SiO2 (amorphous, dried, strained and exposed Si, free OH: 1.4/nm²), surface O atom (bonded to 3 Si; 3.6 Å below the adsorbate-free surface's top heavy atom) beside intact adsorbed BF3, areal coverage of 0.69 per square nanometer
functional: r²SCAN+rVV10
remark: one small patch, and a learned potential made the glass; the surface is metastable, as it has a lower form; at best metastable, as a reacted form is lower
distance from O to its nearest bonded Si neighbour: 1.73 angstrom
largest bonded O–Si distance: 1.93 angstrom